Cl substituting for O in a stack of amorphous HfO2 sandwiched between TiN(001) electrodes, with 5.2 nm⁻² of excess O, 9.6 angstrom from the electrode's outer atomic plane at interface no. 1, inside non-crystalline HfO2, bonding partners 4 Hf, 8.6×10¹³ per square centimetre / HSE (remark: one site in one model) / stable charge state for EF at the electrode Fermi level 1 e / electrons donated by the defect to the electrode (Bader) 0.36 / shortest bond distance from the Cl atom, to a neighboring Hf 2.47 Å / atoms-in-molecules (AIM) net charge on the chlorine atom -0.70 e
Al on Zr's site in a stack of monoclinic ZrO2(010) between TiN(001) electrodes with 5.5 more O per nm², 8.4 Å from the electrode's outer plane at interface 1, in the monoclinic ZrO2, at a site bonded to 7 O, 9.2×10¹³ per cm² / r²SCAN (remark: one site in one model) / stable charge state for EF at the electrode Fermi level -1 e / electrons donated by the defect to the electrode (Bader) -0.35 / atoms-in-molecules (AIM) net charge on the aluminum atom 2.60 e / shortest bond distance from the Al atom, to a neighboring O 1.88 Å